DFT results

[r2SCAN] Fe3Sb(11-20) (P6_3/mmc): E_surf = 1.06 J m-2
[r2SCAN] Co2FeAl (P4/mmm): V/N = 11.4 Å³/atom
[PBEsol] BaAs2O6 (P4_132): modulus of elasticity in shear = 45 GPa, Young's modulus of elasticity = 117 GPa
[r2SCAN] SrAlO2F (Pnma): theoretical band-gap energy = 5.36 eV
[r2SCAN] Ba2HfOS3 (Pnma): heat of formation = -2.45 eV per atom
[r2SCAN+U+rVV10] BiFe3O6 (Pc): heat of formation = -1.60 eV per atom
[r2SCAN+DMFT at 600 K with a fixed double counting] Co4Ni5 (I4/mmm), double counting: fixed, bands: r2scan, kelvin: 600: magnetic-ion share of the DMFT DOS at the gap edge where that share is smaller (0 if gapless or if a wide band sets the gap) = 0.00 %
[r2SCAN+rVV10] HgCd2BeTe4 (Cmc2_1): V/N = 31.1 Å³/atom
[r2SCAN+rVV10] CdZnSn2Sb4 (P-42c): V/N = 32.7 Å³/atom
[HSE06] Rb3TlI4 (R-3m): theoretical band-gap energy = 3.92 eV
[r2SCAN+DMFT at 600 K with a fixed double counting] Cu12GeV4S16 (R3m), double counting: fixed, bands: r2scan, kelvin: 600: magnetic-ion share of the DMFT DOS at the gap edge where that share is smaller (0 if gapless or if a wide band sets the gap) = 0.00 %
[GW (G0W0@r2SCAN)] K5Ag6TbCu2F32 (C2) (remark: 4f levels left out): theoretical band-gap energy = 5.58 eV
[r2SCAN] Nb2V5Cu3 (P4/nmm): max. atomic moment = 1.38 μ_B, μ_0M_s = 0.00 T, magnitude of the spin polarisation of the Fermi-level density of states = 0.00 %, energetic preference for ferromagnetism over the lowest-lying alternative ordering = -41 meV per magnetic atom
[r2SCAN+U] molybdenum pentoxide (Mo2O5) (Cccm): energy gain of the most stable spin configuration, collinear or otherwise, over ferromagnetic alignment = 6 meV per magnetic atom
[HSE06] manganese dioxide (MnO2) (I4/m): theoretical minimum vertical gap between the valence and conduction bands = 3.12 eV; vs lab value: MnO2 (pyrolusite, P42/mnm): band gap = 0.25 eV
[r2SCAN+U] CsCoO2 (Fdd2): maximum altermagnetic splitting ΔE_max = 0.36 eV, average AM spin splitting = 0.045 eV, altermagnetic (AM) stabilisation energy ΔE = min(E_non-AM) − min(EAM) = 67.9 meV per magnetic atom
[r2SCAN+rVV10] Ca(BrO3)2 (P-3): calculated density = 3.53 g cm⁻³, ΔE vs. competing phases = 88 meV atom⁻¹, cohesive energy Ec = 3.20 eV per atom
[r2SCAN] BaAl2Ge (C2/m): heat of formation = -0.42 eV per atom
[r2SCAN] ordered Ta0.5Nb0.5Os3C (P4/mmm): theoretical band-gap energy = 0.00 eV
[r2SCAN+U] Zn3NiO4 (Cm): calculated density = 5.65 g cm⁻³, ΔE vs. competing phases = 84 meV atom⁻¹
[r2SCAN] CaPdSn (Pnma): heat of formation = -0.84 eV per atom
[HSE06, with r2SCAN's spin-orbit correction] TeSe2 (C2): theoretical bandgap of the PV cell absorber = 1.08 eV
[HSE06 fit to orders] Fe3MoO6 (R-3), transition: Curie: Curie temperature TC in the mean-field approximation (energy-mapping method, HSE06) = 946 K, Curie-Weiss temperature from HSE06 energy mapping = -689 K, HSE06 spin-wave bandwidth from exchange constants fitted to magnetic orderings = 280 meV, Dsw (HSE06 energy mapping) = 257 meV Å²
[r2SCAN] Ta12W12Os5Au3 (Im-3), (110) surface: E_surf = 3.15 J m-2
[r2SCAN] Li11Ni13O32 (R32): magnetization M = 0.02 μB per atom
[r2SCAN] Ba2LaBiNi2Ru2O12 (R-3): modulus of elasticity in shear = 70 GPa, Young's modulus of elasticity = 180 GPa
[r2SCAN+rVV10] PrZrCl7 (P-1) (remark: 4f levels left out): theoretical band-gap energy = 3.63 eV
[r2SCAN+U] CoGa2O5 (P-1): calculated density = 5.83 g cm⁻³, ΔE vs. competing phases = 143 meV atom⁻¹
[HSE06] SrMgSi2F12 (P-3): theoretical minimum vertical gap between the valence and conduction bands = 10.21 eV
[r2SCAN] Al3Sn2F17 (R-3m): magnetization M = 0.00 μB per atom
[HSEsol] barium disulfide (BaS2) (Cmce): magnetization M = 0.00 μB per atom
[r2SCAN+rVV10] Sn2TaO6 (C2/c): heat of formation = -2.37 eV per atom